Q: What does DFT-PBEsol give for rhombohedral Mo2 Ta5 [R-3m]?
A: The elastic stiffness c33 is 363.1 GPa, the elastic stiffness c44 is 79.77 GPa and the ν$_{VRH}$ is 0.352.

Q: What does DFT-PBEsol give for MgLaZn [P-62m]?
A: The elastic stiffness c33 is 82.48 GPa, the elastic stiffness c44 is 34.19 GPa, the ν$_{VRH}$ is 0.293, the polycrystalline P-wave velocity is 3.866 km s⁻¹, the transverse sound velocity v$_{t}$ of the polycrystalline aggregate is 2.091 km s⁻¹ and the Debye characteristic temperature from elastic data is 240.2 K.

Task: estimate the DFT-PBEsol result for tetragonal Co2 Cs1 P2 [I4/mmm].
Answer: elastic stiffness c33 87.13 GPa, elastic stiffness c44 37.20 GPa, ν$_{VRH}$ 0.203, polycrystalline P-wave velocity 4.737 km s⁻¹, transverse sound velocity v$_{t}$ of the polycrystalline aggregate 2.891 km s⁻¹ and Debye characteristic temperature from elastic data 356.6 K

Task: estimate the DFT-HSE06 result for hexagonal Ni3 V1 [P6$_{3}$/mmc].
Answer: elastic stiffness c33 411.6 GPa, elastic stiffness c44 72.30 GPa, ν$_{VRH}$ 0.310, polycrystalline P-wave velocity 6.559 km s⁻¹, transverse sound velocity v$_{t}$ of the polycrystalline aggregate 3.442 km s⁻¹ and Debye characteristic temperature from elastic data 518.8 K

Task: estimate the DFT-PBEsol result for rhombohedral As1 Ba2 Ga1 Pt6 [R-3m].
Answer: elastic stiffness c33 152.1 GPa, elastic stiffness c44 17.33 GPa, ν$_{VRH}$ 0.386, polycrystalline P-wave velocity 3.551 km s⁻¹, transverse sound velocity v$_{t}$ of the polycrystalline aggregate 1.532 km s⁻¹ and Debye characteristic temperature from elastic data 185.5 K

Task: estimate the DFT-PBEsol result for tetragonal Al2 Rh1 Ta1 [P4/mmm].
Answer: elastic stiffness c33 229.6 GPa, elastic stiffness c44 131.1 GPa, ν$_{VRH}$ 0.285, polycrystalline P-wave velocity 5.674 km s⁻¹, transverse sound velocity v$_{t}$ of the polycrystalline aggregate 3.112 km s⁻¹ and Debye characteristic temperature from elastic data 421.5 K

Q: What does DFT-PBEsol give for hexagonal Hf2 Si1 [P-62m]?
A: The elastic stiffness c33 is 207.8 GPa, the elastic stiffness c44 is 103.8 GPa, the ν$_{VRH}$ is 0.252, the polycrystalline P-wave velocity is 4.786 km s⁻¹, the transverse sound velocity v$_{t}$ of the polycrystalline aggregate is 2.758 km s⁻¹ and the Debye characteristic temperature from elastic data is 344.8 K.

Q: What does DFT-r2SCAN give for tetragonal Te4 Ti1 [P4/mcc]?
A: The elastic stiffness c33 is 66.96 GPa, the elastic stiffness c44 is 13.41 GPa, the ν$_{VRH}$ is 0.202, the polycrystalline P-wave velocity is 3.130 km s⁻¹, the transverse sound velocity v$_{t}$ of the polycrystalline aggregate is 1.912 km s⁻¹ and the Debye characteristic temperature from elastic data is 201.7 K.

Task: estimate the DFT-PBEsol result for trigonal Al1 Ge1 O3 [P-31m].
Answer: elastic stiffness c33 201.8 GPa, elastic stiffness c44 43.84 GPa, ν$_{VRH}$ 0.278, polycrystalline P-wave velocity 7.459 km s⁻¹, transverse sound velocity v$_{t}$ of the polycrystalline aggregate 4.137 km s⁻¹ and Debye characteristic temperature from elastic data 604.0 K

Task: estimate the DFT-PBEsol result for hexagonal Ge2 Si1 Ti3 Zr3 [P-62m].
Answer: elastic stiffness c33 194.5 GPa, elastic stiffness c44 104.9 GPa, ν$_{VRH}$ 0.251, polycrystalline P-wave velocity 6.407 km s⁻¹, transverse sound velocity v$_{t}$ of the polycrystalline aggregate 3.696 km s⁻¹ and Debye characteristic temperature from elastic data 470.7 K

Task: estimate the DFT-PBEsol result for V8Ir [I4/mmm].
Answer: elastic stiffness c33 331.9 GPa, elastic stiffness c44 58.77 GPa, ν$_{VRH}$ 0.369, polycrystalline P-wave velocity 6.022 km s⁻¹, transverse sound velocity v$_{t}$ of the polycrystalline aggregate 2.742 km s⁻¹ and Debye characteristic temperature from elastic data 391.8 K

Q: What does DFT-PBEsol give for hexagonal Cu3 Mg3 Y1 [P6$_{3}$/m]?
A: The elastic stiffness c33 is 109.5 GPa, the elastic stiffness c44 is 42.12 GPa, the ν$_{VRH}$ is 0.326, the polycrystalline P-wave velocity is 4.246 km s⁻¹, the transverse sound velocity v$_{t}$ of the polycrystalline aggregate is 2.158 km s⁻¹ and the Debye characteristic temperature from elastic data is 273.7 K.

Q: What does DFT-PBEsol give for tetragonal Ge3 Ti4 W1 [I4/mcm]?
A: The elastic stiffness c33 is 316.3 GPa, the elastic stiffness c44 is 51.44 GPa, the ν$_{VRH}$ is 0.284, the polycrystalline P-wave velocity is 5.902 km s⁻¹, the transverse sound velocity v$_{t}$ of the polycrystalline aggregate is 3.242 km s⁻¹ and the Debye characteristic temperature from elastic data is 432.6 K.

Q: What does DFT-r2SCAN give for hexagonal In3 La3 Rh2 [P-62m]?
A: The elastic stiffness c33 is 89.49 GPa, the elastic stiffness c44 is 34.24 GPa, the ν$_{VRH}$ is 0.344, the polycrystalline P-wave velocity is 3.640 km s⁻¹, the transverse sound velocity v$_{t}$ of the polycrystalline aggregate is 1.774 km s⁻¹ and the Debye characteristic temperature from elastic data is 201.2 K.

Q: What does DFT-r2SCAN give for tetragonal Au2 Rh1 Zn3 [P4/mmm]?
A: The elastic stiffness c33 is 167.8 GPa, the elastic stiffness c44 is 54.28 GPa, the ν$_{VRH}$ is 0.375, the polycrystalline P-wave velocity is 3.948 km s⁻¹, the transverse sound velocity v$_{t}$ of the polycrystalline aggregate is 1.764 km s⁻¹ and the Debye characteristic temperature from elastic data is 241.2 K.

Q: What does DFT-PBEsol give for trigonal C4 Mo1 Nb2 W1 [P3m1]?
A: The elastic stiffness c33 is 824.6 GPa, the elastic stiffness c44 is 144.2 GPa, the ν$_{VRH}$ is 0.273, the polycrystalline P-wave velocity is 7.596 km s⁻¹, the transverse sound velocity v$_{t}$ of the polycrystalline aggregate is 4.248 km s⁻¹ and the Debye characteristic temperature from elastic data is 637.9 K.

Q: What does DFT-PBEsol give for hexagonal Al3 Rh1 Sn2 Y3 [P-62m]?
A: The elastic stiffness c33 is 168.4 GPa, the elastic stiffness c44 is 85.08 GPa, the ν$_{VRH}$ is 0.221, the polycrystalline P-wave velocity is 5.317 km s⁻¹, the transverse sound velocity v$_{t}$ of the polycrystalline aggregate is 3.180 km s⁻¹ and the Debye characteristic temperature from elastic data is 378.6 K.

Q: What does DFT-PBEsol give for Ti2Ru3Ga [P-3m1]?
A: The elastic stiffness c33 is 367.1 GPa, the elastic stiffness c44 is 103.5 GPa, the ν$_{VRH}$ is 0.312, the polycrystalline P-wave velocity is 6.272 km s⁻¹, the transverse sound velocity v$_{t}$ of the polycrystalline aggregate is 3.278 km s⁻¹ and the Debye characteristic temperature from elastic data is 454.8 K.

Task: estimate the DFT-PBEsol result for YLuN2 [P-3m1].
Answer: elastic stiffness c33 358.8 GPa, elastic stiffness c44 141.6 GPa and ν$_{VRH}$ 0.189

Task: estimate the DFT-PBEsol result for BaMgZnGa2 [I-4m2].
Answer: elastic stiffness c33 77.65 GPa, elastic stiffness c44 38.57 GPa and ν$_{VRH}$ 0.226

Q: What does DFT-PBEsol give for tetragonal ordered RuGe$_{0.25}$Si$_{0.75}$ [P4/mmm]?
A: The elastic stiffness c33 is 481.1 GPa, the elastic stiffness c44 is 79.33 GPa, the ν$_{VRH}$ is 0.318, the polycrystalline P-wave velocity is 6.662 km s⁻¹, the transverse sound velocity v$_{t}$ of the polycrystalline aggregate is 3.444 km s⁻¹ and the Debye characteristic temperature from elastic data is 493.0 K.

Q: What does DFT-PBEsol give for rhombohedral N4 Sc3 Zr2 [R-3m]?
A: The elastic stiffness c33 is 297.8 GPa, the elastic stiffness c44 is 56.73 GPa, the ν$_{VRH}$ is 0.265, the polycrystalline P-wave velocity is 7.471 km s⁻¹, the transverse sound velocity v$_{t}$ of the polycrystalline aggregate is 4.223 km s⁻¹ and the Debye characteristic temperature from elastic data is 596.6 K.

Q: What does DFT-PBEsol give for tetragonal Co2 Ga2 Y1 [P4/nmm]?
A: The elastic stiffness c33 is 174.6 GPa, the elastic stiffness c44 is 39.49 GPa, the ν$_{VRH}$ is 0.366, the polycrystalline P-wave velocity is 4.961 km s⁻¹, the transverse sound velocity v$_{t}$ of the polycrystalline aggregate is 2.282 km s⁻¹ and the Debye characteristic temperature from elastic data is 307.0 K.

Task: estimate the DFT-PBEsol result for TaV2Fe3 [P4/mmm].
Answer: elastic stiffness c33 427.5 GPa, elastic stiffness c44 89.99 GPa, ν$_{VRH}$ 0.324, polycrystalline P-wave velocity 6.171 km s⁻¹, transverse sound velocity v$_{t}$ of the polycrystalline aggregate 3.151 km s⁻¹ and Debye characteristic temperature from elastic data 457.8 K

Task: estimate the DFT-PBEsol result for tetragonal Pt1 Ta8 [I4/mmm].
Answer: elastic stiffness c33 304.3 GPa, elastic stiffness c44 85.51 GPa, ν$_{VRH}$ 0.335, polycrystalline P-wave velocity 4.350 km s⁻¹, transverse sound velocity v$_{t}$ of the polycrystalline aggregate 2.165 km s⁻¹ and Debye characteristic temperature from elastic data 279.8 K

Task: estimate the DFT-PBEsol result for Cs2PtHgBr6 [I4/mmm].
Answer: elastic stiffness c33 46.33 GPa, elastic stiffness c44 4.23 GPa, ν$_{VRH}$ 0.303, polycrystalline P-wave velocity 2.187 km s⁻¹, transverse sound velocity v$_{t}$ of the polycrystalline aggregate 1.162 km s⁻¹ and Debye characteristic temperature from elastic data 120.2 K

Q: What does DFT-PBEsol give for hexagonal In2 Ni6 Sb1 Sn1 [P-6m2]?
A: The elastic stiffness c33 is 265.9 GPa, the elastic stiffness c44 is 50.59 GPa, the ν$_{VRH}$ is 0.329, the polycrystalline P-wave velocity is 4.881 km s⁻¹, the transverse sound velocity v$_{t}$ of the polycrystalline aggregate is 2.463 km s⁻¹ and the Debye characteristic temperature from elastic data is 332.0 K.

Task: estimate the DFT-PBEsol result for tetragonal Ni1 Ru4 Y5 [P4/mmm].
Answer: elastic stiffness c33 200.3 GPa, elastic stiffness c44 39.83 GPa, ν$_{VRH}$ 0.316, polycrystalline P-wave velocity 4.790 km s⁻¹, transverse sound velocity v$_{t}$ of the polycrystalline aggregate 2.482 km s⁻¹ and Debye characteristic temperature from elastic data 311.0 K

Q: What does DFT-PBEsol give for Y3CuAl5 [P-62m]?
A: The elastic stiffness c33 is 134.5 GPa, the elastic stiffness c44 is 86.24 GPa, the ν$_{VRH}$ is 0.222, the polycrystalline P-wave velocity is 6.074 km s⁻¹, the transverse sound velocity v$_{t}$ of the polycrystalline aggregate is 3.631 km s⁻¹ and the Debye characteristic temperature from elastic data is 442.1 K.

Task: estimate the DFT-PBEsol result for tetragonal Al4 Rh1 Ru3 [P4/mmm].
Answer: elastic stiffness c33 353.9 GPa, elastic stiffness c44 128.7 GPa, ν$_{VRH}$ 0.276, polycrystalline P-wave velocity 6.774 km s⁻¹, transverse sound velocity v$_{t}$ of the polycrystalline aggregate 3.770 km s⁻¹ and Debye characteristic temperature from elastic data 529.5 K

Task: estimate the DFT-PBEsol result for tetragonal Ba1 Mn1 Ni1 P2 [I-4m2].
Answer: elastic stiffness c33 129.7 GPa, elastic stiffness c44 56.21 GPa, ν$_{VRH}$ 0.234, polycrystalline P-wave velocity 5.482 km s⁻¹, transverse sound velocity v$_{t}$ of the polycrystalline aggregate 3.229 km s⁻¹ and Debye characteristic temperature from elastic data 410.5 K

Task: estimate the DFT-PBEsol result for tetragonal Ge2 Sc1 Y2 [P4/mbm].
Answer: elastic stiffness c33 144.0 GPa, elastic stiffness c44 77.32 GPa, ν$_{VRH}$ 0.223, polycrystalline P-wave velocity 5.401 km s⁻¹, transverse sound velocity v$_{t}$ of the polycrystalline aggregate 3.224 km s⁻¹ and Debye characteristic temperature from elastic data 378.1 K